{"formula": "W2S3Te", "sg": "P3m1, No. 156", "case": "-2.4% [1-100] uniaxial strain", "xc": "PBE+D3(BJ)", "V/N [Å³ per atom]": 18.6}